First-principles data

sapphire (Al$_{2}$O$_{3}$), S atom occupying an O lattice site (SO), q = +4, S displaced from the lattice site on relaxation, similar to a vacancy–interstitial complex by GGA-PBEsol => on-site force constant of S along the softest direction 20.0 eV/Å², S self-force constant in the principal direction of intermediate stiffness 30.0 eV/Å², on-site force constant of S along the stiffest direction 31.1 eV/Å²